Calculated properties

Sn2Hf2S5Se3 (P3m1), substitutional aluminum on the tin site (AlSn) (next to 3 S and 3 Se), substituted fraction x = 1/6 by rVV10 (remark: doubtful) → net spin moment of the cell 0.112 μB, largest spin moment on one atom 0.028 μB
KRb4F5 (I4/m), (110) face, 12.4 Å thin film by PBEsol → ionization energy 5.53 eV
Zn3La2Ba (P4/mmm) by r2SCAN → density of states within about 0.2 eV of the Fermi level 0.783 states/eV per atom
Ni5Si (Pmmn), (001) face, 9.8 Å thin film by HSE06 (remark: doubtful: it includes the strain energy of another functional's geometry) → surface energy 1.98 J/m2